First-principles data

hybrid DFT (HSE06) run on spinel CdAl2S4 (space group Fd-3m), As substituting for S, 6.25% As (remark: doubtful) finished: total magnetic moment per cell = 1 μB
WC run on AlSb (aluminum antimonide) (space group I-4m2), neutral missing Sb atom (v_{Sb}), (001)-oriented, in-plane biaxial strain of +1.6%, supercell size 54 atoms (remark: doubtful) finished: total magnetic moment per cell = 0.500 μB, largest on-site spin moment = 0.077 μB
hybrid DFT (HSE06) run on Mo2S2SeTe (space group P3m1), neutral missing Se atom (v_{Se}), 24 atoms per supercell (remark: doubtful) finished: total magnetic moment per cell = 0.500 μB, largest on-site spin moment = 0.210 μB
PBE+D3(BJ) run on cinnabar (mercuric sulfide) (space group P3221), Tl dopant on a Hg site (Tl_{Hg}), 1 out of 12 (remark: doubtful) finished: total magnetic moment per cell = 0.076 μB, largest on-site spin moment = 0.012 μB
DFT (PBEsol) run on NaCuO (space group I4/mmm), Ni dopant on a Cu site (Ni_{Cu}), 1 out of 12 (remark: doubtful) finished: total magnetic moment per cell = 1 μB
DFT (PBEsol) run on YSc3AlN5 (space group Cm), neutral native N interstitial (N_{i}), 30 atoms per supercell (remark: doubtful) finished: total magnetic moment per cell = 0.262 μB, largest on-site spin moment = 0.046 μB
DFT (PBE) run on 6H-zinc sulphide, Ga dopant on a Zn site (Ga_{Zn}) (site 1 of 3), 5.56% Ga doping (remark: doubtful: the moment doesn't fit the electron count, so bands are partly filled on this k-mesh) finished: total magnetic moment per cell = 0.875 μB, largest on-site spin moment = 0.205 μB
DFT (PBE) run on lithium metaborate (space group I4̄2d), zinc-on-boron substitution, 25% Zn doping finished: total magnetic moment per cell = 1 μB, largest on-site spin moment = 0.182 μB
DFT (r2SCAN) run on Sc3Zn2InO8 (space group Cm), neutral missing Zn atom (v_{Zn}) (site 1 of 2), 28 atoms per supercell finished: total magnetic moment per cell = 2 μB, largest on-site spin moment = 0.550 μB
r2SCAN+rVV10 run on GeSn3O8 (space group Immm), P dopant on an O site (P_{O}) (site 3 of 3), 1 out of 16 finished: total magnetic moment per cell = 1 μB, largest on-site spin moment = 0.399 μB
PW91 run on Na2FeCoF6 (space group C2/m), neutral Na vacancy, 30-atom cell finished: total magnetic moment per cell = 22 μB, largest on-site spin moment = 3.783 μB
DFT (PBE) run on anti-Ruddlesden-Popper Sr4Sb2O, Bi dopant on a Sr site (Bi_{Sr}) (14-fold site), 5% Bi doping finished: total magnetic moment per cell = 0.965 μB, largest on-site spin moment = 0.461 μB
DFT-LDA run on In2GaAlP4 (space group R3m), neutral missing P atom (v_{P}) (next to 1 Ga and 3 In), 32 atoms per supercell (remark: doubtful) finished: total magnetic moment per cell = 0.000 μB, largest on-site spin moment = 0.000 μB
hybrid DFT (HSE06) run on sphalerite-type cadmium selenide, Ag dopant on a Cd site (Ag_{Cd}), 1 out of 16 (remark: doubtful) finished: total magnetic moment per cell = 1 μB
LAK run on Sn3Ge3N8 (space group R3), C dopant on a N site (C_{N}) (next to 3 Ge), 1 out of 16 finished: total magnetic moment per cell = 1 μB, largest on-site spin moment = 0.432 μB
AM05 run on GaAlPAs (space group P3m1), neutral native As interstitial (As_{i}), 36 atoms per supercell (remark: doubtful) finished: total magnetic moment per cell = 0.116 μB, largest on-site spin moment = 0.039 μB
DFT (PBEsol) run on magnesiochromite (magnesium chromite), neutral antisite Mg on the Cr sublattice (Mg_{Cr}), 28 atoms per supercell (remark: not the ground state) finished: total magnetic moment per cell = 20 μB, largest on-site spin moment = 2.799 μB
DFT (r2SCAN) run on YAlO3 (yttrium orthoaluminate) (space group R32), Ti dopant on an Y site (Ti_{Y}), 12.5% Ti doping finished: total magnetic moment per cell = 0.999 μB, largest on-site spin moment = 0.780 μB
PBEsol+D3(BJ) run on GeSi2O6 (space group C2), Ga substituting for Ge, 1 in 4 finished: total magnetic moment per cell = 1 μB, largest on-site spin moment = 0.092 μB
PBE+D3(BJ) run on K2NaCl3 (space group P-3m1), neutral missing Na atom (v_{Na}), in-plane biaxial strain of -1.2%, (0001) orientation (pseudocubic {111}), 24-atom simulation cell finished: total magnetic moment per cell = 0.999 μB, largest on-site spin moment = 0.064 μB
HSEsol run on Al3GaSb3Bi (space group Pmm2), neutral antisite Sb on the Ga sublattice (Sb_{Ga}), 32 atoms per supercell finished: total magnetic moment per cell = 0.000 μB, largest on-site spin moment = 0.000 μB
r2SCAN+rVV10 run on Mg2GeSiN4 (space group P21), Fe dopant on a Si site (Fe_{Si}), 1 out of 4 finished: total magnetic moment per cell = 4 μB, largest on-site spin moment = 3.225 μB
DFT-LDA run on Ga2NbSbO8 (space group Cm), neutral missing Ga atom (v_{Ga}) (site 2 of 2), 36 atoms per supercell (remark: doubtful: the moment doesn't fit the electron count, so bands are partly filled on this k-mesh) finished: total magnetic moment per cell = 1.647 μB, largest on-site spin moment = 0.761 μB
DFT (PBEsol) run on Mg4TiN4 (space group P-43m), C dopant on a N site (C_{N}), 25% C doping finished: total magnetic moment per cell = 1 μB, largest on-site spin moment = 0.217 μB
WC run on Li2H2SeO5 (space group P21), N dopant on an O site (N_{O}) (site 3 of 5), 10% N doping finished: total magnetic moment per cell = 1 μB, largest on-site spin moment = 0.299 μB
DFT (PBE) run on HfSi5C6 (space group Pm), B substituting for C (site 2 of 6), 1 in 12 (remark: doubtful) finished: total magnetic moment per cell = 0.291 μB, largest on-site spin moment = 0.051 μB
mBJ run on SnSiO4 (space group Cmmm), In dopant on a Si site (In_{Si}), 1 out of 4 finished: total magnetic moment per cell = 1 μB, largest on-site spin moment = 0.165 μB
hybrid DFT (HSE06) run on rock-salt lead(II) telluride, In dopant on a Pb site (In_{Pb}), 1 out of 16 (remark: doubtful) finished: total magnetic moment per cell = 1 μB
DFT (r2SCAN) run on Sc3In2N5 (space group C2/m), neutral native N interstitial (N_{i}), 30 atoms per supercell finished: total magnetic moment per cell = 1 μB, largest on-site spin moment = 0.269 μB
DFT (PBE) run on cubic perovskite RbMgF3 (space group Pm-3m), neutral Mg vacancy, 35-atom cell finished: total magnetic moment per cell = 2 μB, largest on-site spin moment = 0.188 μB
r2SCAN+rVV10 run on Hf3SSe5 (space group P3m1), neutral missing Se atom (v_{Se}) (site 4 of 5), 36 atoms per supercell (remark: doubtful: the moment doesn't fit the electron count, so bands are partly filled on this k-mesh) finished: total magnetic moment per cell = 1.762 μB, largest on-site spin moment = 0.171 μB
DFT-LDA run on Zn4SeTe3 (space group P-4m2), neutral missing Zn atom (v_{Zn}) (next to 4 Te), 32 atoms per supercell (remark: doubtful) finished: total magnetic moment per cell = 0.001 μB